Formula & Space group & Case & Theory & Remark & Calculated band gap E$_{g}$ [eV] & experiment \\
\hline
Ta$_{4}$Mo$_{2}$ZnGa$_{3}$ & No. 38 & - & BLYP & - & 0.00 & - \\
(110) W$_{2}$PtPd$_{3}$ surface & No. 25 & 4.5 Å thin film & r2SCAN+SOC & - & 0.00 & - \\
(110) Pb$_{7}$S$_{5}$Se$_{2}$ surface & No. 2 & 8.2 Å thin film & hybrid DFT (HSE06) & - & 1.72 & - \\
RuIr2Si2 & P-3m1 & (11-20) surface, 11.9 Å film & DFT-PBEsol & - & 0.00 & - \\
Cs$_{3}$Ag$_{3}$As$_{2}$ & No. 166 & - & r2SCAN+D3(BJ) & - & 1.74 & - \\
(100) ScAlGe surface & No. 129 & 11.6 Å thin film & DFT (r2SCAN) & - & 0.00 & - \\
(100) B$_{2}$NP surface & No. 115 & 13.0 Å thin film & DFT-PBEsol & doubtful: the gap is so narrow that the bands may be crossed or inverted & 0.02 & - \\
corundum-type Mg$_{4}$Ta$_{2}$O$_{9}$ & - & - & hybrid DFT (HSE06) & - & 5.97 & - \\
Zr$_{4}$FeAg & - & slab cut parallel to the (110) plane, ≈9 Å thick, Zr → Ti substitution at the outermost Zr sites & DFT-PBEsol & - & 0.00 & - \\
ScNiGa & No. 74 & - & r2SCAN+rVV10 & - & 0.00 & - \\
(100) Li$_{2}$SrAsH surface & No. 63 & 4.2 Å thin film & hybrid DFT (HSE06) & - & 2.09 & - \\
WRh & P4/mmm & (101) surface, 11.2 Å film & DFT-PBEsol & - & 0.00 & bulk WRh (phase not stated): band gap 0 eV (a metal, no gap) \\
Sr$_{4}$As$_{3}$PF$_{4}$ & No. 8 & - & hybrid DFT (HSE06) & - & 0.00 & - \\
(11$\bar{2}$0) LaPtAs surface & No. 187 & 8.7 Å thin film & DFT (r2SCAN) & - & 0.00 & - \\
BaTl$_{2}$Mo$_{2}$O$_{8}$ & No. 166 & - & PBEsol+U & - & 3.92 & - \\
Fe$_{3}$Pt & No. 139 & - & hybrid DFT (HSE06) & - & 0.00 & - \\